tetragonal MgLi<sub>2</sub>SiS<sub>4</sub> [I-42m]
functional: N12
elastic Debye temperature θ<sub>D</sub>: 397.1 K